First-principles data

Compound & Symmetry & Case & Functional & Remark & Result \\
\hline
SrCa2Cu9 & C2/m & silver replacing copper (site 2 of 3), 1 in 27 & r2SCAN & - & substitution energy 0.05 eV \\
Si3C & Cmcm & neutral O interstitial, 32-atom cell, C-rich & HSE06 & doubtful: it includes the strain energy of another functional's geometry & ΔE_f -3.03 eV \\
ThAsS & P4/nmm & (100) surface plane, 7.9 Å film & HSE06 & - & calculated bandgap energy 0.78 eV \\
Sc6RuTeSe & P-6 & - & HSE06 & doubtful: it includes the strain energy of another functional's geometry & formation enthalpy -0.88 eV/atom \\
ZrAuCu & P-6m2 & cadmium replacing copper, 1 in 12 & r2SCAN & - & cell parameter a 4.526 Å; lattice constant c 2.883 Å; mean dopant–neighbour distance over the 11 closest atoms 2.934 Å; volume change per atom 0.631 % \\
RbNaCdO2 & C2/c & - & r2SCAN+D3(BJ)-ATM & - & hole eff. mass (directional harmonic avg.) 1.395 mₑ \\
BaZn2Si2 & I4/mmm & - & PBEsol & - & formation enthalpy -0.36 eV/atom \\
Sr2MoWO6 & C2/m & - & r2SCAN & - & average volume per atom 12.7 A^3/atom \\
Cu4Zn3Al2 & P-3m1 & (10-10) surface plane, 14.3 Å film & PBEsol & - & calculated bandgap energy 0.00 eV \\
Hf4S4Se3Te & P3m1 & arsenic replacing sulfur (site 1 of 4), 1 in 12 & HSE06+D3(BJ) & - & DOS within ~0.4 eV of E_F 0.116 states/eV per atom \\
Co3Ni2Ag & P-6m2 & (11-20) surface, 3.8 Å film & HISS & - & calculated bandgap energy 0.00 eV \\
CuS & F-43m & - & r2SCAN & - & DOS within ~0.4 eV of E_F 0.753 states/eV per atom \\